Calculated properties

crystal, space group, theory, energy separation between the two highest valence bands [eV]
C₃H₇BaN₃O₃S₃, "P2₁/c, No. 14", r2SCAN+rVV10, 0.00
CsTlRe₂O₈, "P3̄m1, No. 164", r2SCAN+rVV10, 0.82